DFT results

When Rh substituting for Ti in geikielite (MgTiO3) in R-3 (1 in 8) is calculated with PBEsol0, the theoretical energy of the lowest unoccupied state relative to the highest occupied state is 2.568 eV, the net μ_spin per cell is 1 Bohr magnetons and the highest spin moment of any atom is 0.629 Bohr magnetons.
We ran TASK on a P-for-S substitution in AgHS in Aem2, #39 (substitution level 1/8) (remark: doubtful) and found that its net μ_spin per cell is 0.329 Bohr magnetons and its highest spin moment of any atom is 0.089 Bohr magnetons.
When MgO in P63mc, #186 is calculated with vdW-DF (remark: doubtful: it includes the strain energy of another functional's geometry), the heat of formation is -2.84 eV/atom. In experiments on MgO (Fm-3m), the formation enthalpy is -601.6 kJ/mol.
We ran r2SCAN meta-GGA on MgBeSi2AsP3 in P1 and found that its electron band mass is 0.38 m₀.
We ran HISS on BaLaZn2Si2 in P-3m1, #164 and found that its mean density of states in a window of roughly ±0.4 eV centred on E_F is 0.414 states/eV per atom.
When a KLiCu2Br4(001) slab in I222, #23 (slab thickness = 12.5 Å) is calculated with HSE06 hybrid DFT, the E_vac − E_VBM is 6.35 eV.
We ran HSE06+D3(BJ) on a Lu-for-Hf substitution (site 1 of 2) in HfSnS4 in P3m1, #156 (substitution level 1/6) and found that its theoretical energy of the lowest unoccupied state relative to the highest occupied state is 0.000 eV.
We ran DFT (PBEsol) on a La3InSn3(001) slab in C2/m, #12 (slab thickness = 14.7 Å) and found that its surface energy γ is 0.87 J/m².
We ran HSE06 hybrid DFT on a K2CdSbH(010) slab in P21/m, #11 (slab thickness = 4.8 Å) and found that its separation of the film's two opposite outermost atomic planes is 3.609 Å and its smallest interatomic separation is 1.846 Å.
We ran HSEsol on a Ga3NP2(100) slab in I-4m2, #119 (slab thickness = 5.5 Å) and found that its E_vac − E_VBM is 5.50 eV.
We ran r2SCAN meta-GGA on an Al-for-Fe substitution in Fe4Co5 in I4/mmm, #139 (substitution level 1/12) and found that its mean density of states in a window of roughly ±0.4 eV centred on E_F is 0.562 states/eV per atom, its spin polarization near E_F is -51.31 %, its net μ_spin per cell is 58.81 Bohr magnetons and its highest spin moment of any atom is 2.979 Bohr magnetons.
When the neutral Mn self-interstitial in MnGaGe in I4/mmm, #139 (30-atom host supercell) is calculated with r2SCAN meta-GGA, the displacement d_max of the most displaced host atom is 0.173 Å.